According to r²SCAN, PtInGa4 in No. 11 has a calculated band gap of 0.00 eV.
According to HSE06, Sr3CrP3 in No. 64 has a calculated band gap of 0.55 eV.
According to r²SCAN+rVV10, PtSnS3 in No. 62 has a calculated band gap of 0.00 eV.
At the HSE06 level, AgMnOTe in No. 129 shows a calculated band gap of 0.00 eV.